Simulation summary

subsurface interstitial P under the Ni-terminated δ-Ni2Si(100) surface (axes b < a < c, 1.9 P atoms/nm², most stable site up to 2.15 Å deep) was studied in RPBE on rescaled rev-vdW-DF2 geometries (remark: the same calculation in rev-vdW-DF2 missed its lab check on pure metals; a host atom moved far off its site), where its energy relative to adsorbed P equals 1.06 eV.